DFT results

crystal	system	functional	remark	result
intermediate in the gas-phase ligand-exchange reaction ScCl3 + Al(C2H5)3 → Sc(C2H5)Cl2 + Al(C2H5)2Cl	singlet, with both the old and the new bonds	ωB97X-D3(BJ)	-	scissile Sc–Cl bond distance 2.41 Å; bond order (Mayer) of the Sc–Cl bond broken on going from reactants to products 0.69; scissile Al–C bond distance 2.11 Å; bond order (Mayer) of the Al–C bond broken on going from reactants to products 0.55; Sc–C distance (bond formed in the reaction) 2.28 Å; bond order (Mayer) of the Sc–C bond formed on going from reactants to products 0.56
reaction 1/2 [NiCl2]2(g) + 3 SiH3N(CH3)2(g) → NiSi2(s) + 3 CH3NCH2(g) + SiCl2(g) + 6 H2(g)	-	rev-vdW-DF2	this method missed its lab check, putting depositions too far uphill	electronic energy change of the reaction, ΔE 1.93 eV; ΔG at 200 °C with each gas at 1 bar -2.51 eV; ΔG at 300 °C with each gas at 1 bar -3.27 eV; ΔG at 400 °C with each gas at 1 bar -4.05 eV
unsupported (001) nanosheet comprising 6 cationic layers of orthorhombic Pca21-HfO2	polar axis c, 1×2 cell, with 2 × (OH⁻ added on the positive face and H⁺ added on the negative face), doped with 2 Al for Hf and 1 O vacancy per 52 Å² cell, dopants in the outermost cation layer at the polarization's positive face	PBEsol on r2SCAN+rVV10 geometries	not checked against measurements; includes a lasting rearrangement of the host; sensitive to the arrangement of H	Δ[E_vac(+P face) − E_vac(−P face)] on doping -0.95 eV
O at an interstitial site in amorphous In-Ga oxide (In:Ga = 1:5 at. ratio)	at a site where it rests at charge 0 as a peroxide ion, with O bonded to Ga at 1.94 Å, Ga at 1.95 Å, and O bonded to Ga at 1.94 Å, Fermi level at the conduction band minimum, against ½O2	HISS	a learned potential made the glass; not checked against measurements, and a related check on crystals missed; one site in one model; includes a lasting rearrangement of the glass	charged-state formation energy (q = -2) -2.03 eV